Calculated properties

an O vacancy with added 2 H near the interface of GeO2 on Ge(001), 0.4 Å into the amorphous GeO2 from interface 1 by DFT-r2SCAN (remark: one site in one model; a metastable level in HSE06; the same calculation in HSE06 missed its lab check) => ε(+2/+1) − E_VBM, Ge 0.16 eV
HfSiO4 in I41/amd, Si on Hf's site next to a vacancy of O, charge -1, spin 1/2, about C1 symmetry, nucleus: O with 1 Si at 1.60 Å and 1 Hf at 2.06 Å, 2.42 Å from the atom with the most spin by r²SCAN on HSE06 geometries => CQ(¹⁷O) -3.13 MHz, Voronoi spin population of the atom 0.037 electrons
substitutional hafnium on an ruthenium site in a-Ru37Ta37N26, avg. over sites by PBEsol on r²SCAN geometries (remark: not checked against measurements; a learned potential made the glass; some hops end in hardly any well; some hops differ from the host atom's; only 1 site gave a value; sites were chosen for an easy hop of the host's atom) => vacancy-assisted diffusion activation energy measured from the Ru self-diffusion value (difference of migration barriers, less the binding to the vacancy) -1.32 eV
ordered Hf0.5Zr0.5O2 in #7, Sc_Hf-La_Zr associate, defect with net charge 0 in the polar orthorhombic polymorph, (001) planes occupied alternately by hafnium and zirconium by DFT-r2SCAN (remark: such values missed their lab check, which had only other elements) => initial-state Zr 3d core-level binding energy shift relative to the pristine crystal for an atom 3.4 Å from the defect center 0.17 eV, initial-state Hf 4f core-level binding energy shift relative to the pristine crystal for an atom 4.7 Å from the defect center 0.28 eV
α-quartz GeO2, V_O-F_O associate, charge 0, spin 1/2, about C1 symmetry, nucleus: F with 1 Ge at 1.73 Å, part of the defect, 3.17 Å from the atom with the most spin by DD-PBE0 on HSE06 geometries (remark: this charge is never the stable one) => a_iso(¹⁹F) 20.7 MHz, axial component b of the fluorine-19 hyperfine interaction (A∥ = a_iso + 2b) 4.58 MHz, Voronoi spin population of the atom 0.008 electrons
gas-phase dissociative electron attachment e⁻ + SbMe2(tBu) → SbMe(tBu)⁻ + CH3 by B2GP-PLYP-D3(BJ)//ωB97X-D3(BJ) (remark: not checked against measurements) => minimum energy thermochemically required for the reaction at 0 K 1.50 eV
4H-SiC in P63mc, S on C's site next to a vacancy of Si, on the hexagonal site of C and the quasi-cubic site of Si, net spin 2 μB at charge 0 and 1 μB at charge -1 by DFT-r2SCAN (remark: the spin is unsure; from an extrapolated curve; such barriers missed their lab check, and real ones can be far lower) => classical thermal barrier for hole capture from the 1D configuration-coordinate model, starting charge state -1 1.66 eV
clean Rh(111) surface, band of the antisymmetric Mo-O stretch of O bonded to Mo and Rh (one mode per cell) at the reacting site before the step MoO2Cl* → MoO2* + Cl* (earlier: MoO2Cl2 dissociates at its bond to Cl), A_cell = 1.0 nm² by DFT-PBEsol => average length of the stretching bonds 1.765 Å
zinc-blende GaAs in #216, Mg_Ga-Ga_As associate, charge +3, atom: Mg with 3 As at 2.74 Å and 6 Ga at 2.77 to 3.26 Å, part of the defect by r²SCAN ΔSCF (remark: such values missed their lab check, which had only other elements; one k-point can split like atoms by about 0.3 eV; the frozen core may make Mg's shifts 10 to 20% too large) => Mg 2p core-level binding energy shift relative to substitutional Mg on the Ga site in charge state -1 2.18 eV, initial-state Mg 2p binding-energy shift with respect to the Mg_Ga defect with charge -1 2.39 eV, core-hole screening contribution to the Mg 2p binding-energy shift with respect to substitutional Mg_Ga with charge -1 -0.21 eV
the gas-phase oxidative addition MoI4 + N2H4 → Mo(NH2)2I4 by CCSD(T)//ωB97X-D3(BJ) (remark: the same calculation in ωB97M-V missed its lab check on transition metals' reaction enthalpies) => enthalpy of reaction at 298 K -76.1 kJ/mol
ZrCp(NMe2)3 adsorbed on Si(100)-(2×1), with one F on each dimer atom, coverage 0.85 per nm², reacted: split into ZrC9H17N2F (with F from the surface, on F) and C2H6N (on Si), 1 Zr-N bond opened by ωB97M-V//r²SCAN+rVV10 (remark: not checked against measurements; other products may be lower) => ΔE_ads, reactive, from the gas phase (exothermic < 0) -2.01 eV
anatase TiO2, N_O-Mg_Ti associate, charge 0, C1 symmetry, local vibrational mode: the only one, mainly a stretch of O-N by HSE06 at r²SCAN's lattice (remark: its lab check passed, but had no case like this) => harmonic vibrational frequency 1124 cm^-1
zinc-blende GaP in #216, Sn_P, charge 0, spin 1/2, about C1 symmetry, nucleus: Sn with 4 Ga at 2.52 to 2.66 Å, part of the defect and with the most spin by DFT-HSE06 (remark: the isotropic part lacks core polarization) => Fermi contact term of the ¹¹⁹Sn hyperfine interaction 240 MHz, axial component b of the tin-119 hyperfine tensor (A∥ = A_iso + 2b) -319 MHz
substitutional zirconium on an tantalum site in a-Ta50Si20N30, avg. over sites by RPBE on r²SCAN geometries (remark: not checked against measurements; a learned potential made the glass; sites were chosen for an easy hop of the host's atom) => E_bind to an adjacent Ta vacancy (> 0 for attraction) 0.28 eV, vacancy-assisted diffusion activation energy measured from the Ta self-diffusion value (difference of migration barriers, less the binding to the vacancy) -0.72 eV
boron at the Σ3 (110) twist boundary in body-centered cubic tungsten, area per solute atom of 0.85 nm² by DFT-PBEsol (remark: the same calculation in r2SCAN missed its lab check) => lowest segregation energy, referenced to an interstitial site in bulk W (negative values favour segregation) -1.58 eV
bare Ta(110) surface, ordered monolayer of the carboxylic acid C7HF5O2 (R-COOH → RCOO* + ½ H2, R = pentafluorophenyl), areal density 4.35 nm⁻², 2-molecule supercell by optB88-vdW on rev-vdW-DF2 geometries (remark: not checked against measurements; noisy by about 0.05 eV) => work function of the bare surface 4.99 eV
amorphous In-Ga-Zn-O (In:Ga:Zn = 1:3:6), Ga atom (neighbours O at 1.86, 1.90, 1.91 and 2.17 Å; nearest metal Zn at 2.82 Å; 1.83 Å from the defect) at an O vacancy with one H 2.4 Å away (charge 0; as H on metal; the missing O was bonded to 1 Ga and 2 Zn; the metals nearest to the vacant site are Zn at 1.6 Å, Ga at 1.8 Å, Ga at 2.7 Å, Zn at 2.9 Å and Zn at 3.4 Å) by DFT-r2SCAN (remark: a learned potential made the glass; this form is never the stable one in HSE06) => l = 0 component of the spin population in the atom's PAW augmentation sphere 0.054 electrons, p-projected spin density integrated over the atomic PAW sphere 0.054 electrons, d contribution to the atomic spin moment inside the PAW sphere 0.010 electrons
H-terminated Si(001)-(2×1) under +3.0% biaxial strain, neutral S atom on Si's site, lateral cell area of 2.51 nm² by r²SCAN+rVV10 (remark: this method missed its lab check; may include the trapping of the dopant's carrier; the dopant has lost some of that site's bonds) => segregation energy from layer 9 to layer 6, negative if favorable -0.04 eV
amorphous Hf0.5Zr0.5O2 on amorphous SiO2, O atom (bonded to 2 Zr at 2.04 to 2.12 Å and 1 Hf at 2.21 Å; 3.5 Å from the defect's centre; 1.3 Å into the amorphous Hf0.5Zr0.5O2 from the interface) at an O vacancy (charge +2; 2.7 Å into the amorphous Hf0.5Zr0.5O2 from the interface) in a stack by DFT-HSE06 (remark: one small model of the interface; includes a wider rearrangement of the stack; atoms move off their sites) => IAO atomic charge of oxygen in the electronic ground state -0.80 e
dissociation of Ru(acac)3* into Ru(acac)2* and acac* on Ru(0001) with 5.0 preadsorbed O atoms per nm², 1.59 nm² cell, acac: acetylacetonate by harmonic transition-state theory on rev-vdW-DF2 (remark: this method missed its lab check on clean surfaces' barriers; the barrier may be far too high, as the path may not begin at the reactant's lowest pose; any barrier to entering the layer is left out; DFT didn't follow the whole path; may be too fast, as any rise to the separated fragments isn't counted) => log10 of the reactive sticking probability at 300 °C, assuming no blocking by the layer 0.0
α-Al2O3(0001), clean to start with, with oxygen replaced by 2 chlorine atoms at 5.1 per nm², recoil ejection of AlCl from the surface, kick along the outward normal to the group fragment of 1 Al and 1 Cl as a whole with ligands that it shared with its neighbours, which has 2 Al-O, 2 Al-Cl and 1 Cl-Al bonds to the surface and whose Al lies 4.32 Å below the highest atom, 1.37 nm² cell at 0 K, one trajectory after a recoil of 9.972 eV, the departing fragment being the kicked atoms with any ligands that hung on them, less any that have broken away by r²SCAN molecular dynamics (remark: may be off, as the trajectory didn't conserve energy well) => height gained by the departing fragment at t = 9.49 fs 0.51 Å, height gained by the departing fragment at t = 21.61 fs 1.06 Å, height gained by the departing fragment at t = 35.12 fs 1.55 Å, height gained by the departing fragment at t = 53.47 fs 2.04 Å, height gained by the departing fragment at t = 87.62 fs 2.53 Å, height gained by the departing fragment at t = 124.42 fs 3.00 Å
monoclinic ZrO2 in #14, Y_Zr-Cl_O associate, charge -1, spin 1/2, on the O site with 3 Zr at a mean 2.09 Å, about C1 symmetry, nucleus: Zr with 7 O at 2.06 to 2.29 Å, 5.56 Å from the atom with the most spin by PBEsol on HSE06 geometries (remark: hardly checked against measurements for such a metal; much of the isotropic part may be the PAW potential's error; the isotropic part is numerically unsure by about 3 MHz; the orbital term is left out, and may be large; the isotropic part lacks core polarization) => isotropic component of the ⁹¹Zr hyperfine tensor -6.24 MHz
quartz (SiO2) in #154, Zr_Si-S_O associate, charge +3, spin 1/2, about C1 symmetry, nucleus: S with 1 O at 1.58 Å and 1 Si at 2.34 Å, part of the defect and with the most spin by DFT-HSE06 => Voronoi spin population of the atom 0.723 electrons, local s-channel spin population (PAW-sphere projection) 0.018 electrons, p-projected spin magnetization within the atom's PAW sphere 0.465 electrons, integrated d spin density inside the atomic PAW sphere 0.006 electrons
ordered GeSe0.75S0.25 in #2, Te_S, chemically ordered alloy, elemental reservoirs (Δμi = 0 for all species) by rev-vdW-DF2 with HSE06 band edges (remark: not checked against measurements) => formation energy for EF in the middle of the band gap 0.65 eV, q minimizing the formation energy E_f(q) at EF = Eg/2 above the VBM 0.00 e
zero-bias junction of w-Zn0.67Mg0.33O(0001) with Al-terminated RuAl(001) on both sides, 8-cation-plane film, minority cations ordered in zigzag chains, CsCl-prototype RuAl strained to the film's in-plane lattice, idealized abrupt single-domain geometry, layer index increasing along P by r²SCAN+rVV10 (remark: not checked against measurements; the electrode is strained by up to 5.9%) => mean QTAIM charge of the cations in cation plane 1 1.29 e, mean QTAIM charge of the cations in cation plane 2 1.40 e, mean QTAIM charge of the cations in cation plane 3 1.40 e, mean QTAIM charge of the cations in cation plane 4 1.40 e, mean QTAIM charge of the cations in cation plane 5 1.40 e, mean QTAIM charge of the cations in cation plane 6 1.40 e
C interstitial near the nitrided SiO2/4H-SiC interface on the polar faces, 0.4 Å into the 4H-SiC from interface 1, the Si face, (0001), of 4H-SiC against nitrided SiO2, bonded to 4 Si at charge +2, bonded to 4 Si at charge -2, Fermi level at the VBM of 4H-SiC, against graphite by DFT-HSE06 (remark: one site in one model; the defect moves or rebonds away from this site; not checked against measurements) => formation energy, charge state +1 3.66 eV, formation energy, charge state 0 4.99 eV, formation energy, charge state -1 7.15 eV, formation energy, charge state -2 9.92 eV
AlSb in #216, Br_Sb by DD-RSH-CAM (remark: a further charge may be stable) => maximum stable charge state, q_max 2 e, lowest value of q among the stable charge states 0.00 e
Al2Sc in #227, free-standing 1.96 nm thick (111) film, atomic layers: 17, termination: Al on Sc (both faces), unrelaxed first interlayer spacing: 1.64 Å, temperature: 300 K, current direction: [10-1] by DFT-r2SCAN (remark: not checked against measurements) => ballistic conductance per unit width G/W 10.6 G₀/nm, ballistic conductance per unit area 0.417 ×10¹⁵ S/m², bulk-normalized ballistic conductance per area 0.767, bulk-normalized conductivity (CRTA, same τ as bulk) 0.643
a shorted capacitor of wurtzite AlN (0001) between Ru(0001) electrodes, 8 cation planes thick, hcp Ru strained to fit the film, abrupt single-domain model, with 1 N added for each outermost cation at its top interface, polarized away from the top interface by TASK on r²SCAN+rVV10 geometries (remark: not checked against measurements) => out-of-plane electric field Ez inside the film (negative if antiparallel to P) -1.0 MV/cm
BaF2(111), reaction Ba* + F* + CH3OH(g) → Ba(OCH3)* + HF(g) at a top Ba atom (originally bonded to 7 F), A = 1.48 nm² per surface cell by RPBE//r²SCAN+rVV10 (remark: not checked against measurements) => ligand uptake energy (negative = exothermic) 1.02 eV
ordered AlSb0.5As0.5 in #115, P_Al, atomically ordered alloy by DFT-HSE06 => maximum stable charge state, q_max 2 e, lowest value of q among the stable charge states 0.00 e
amorphous In-Ga-Zn-O (In:Ga:Zn = 1:3:2), Zn atom (bonded to 5 O; to 4 O without the defect; 2.34 Å from the defect) at interstitial H (charge -1; as a hydroxyl; nearest metals Zn at 2.3 Å, Zn at 2.4 Å, Ga at 2.6 Å, In at 2.6 Å and In at 3.0 Å) by HSE06 on r²SCAN geometries (remark: such values missed their lab check; a learned potential made the glass; metals trap two of the electrons, and in HSE06 such forms are almost never as stable as charge +1) => C_Q(⁶⁷Zn) -16.7 MHz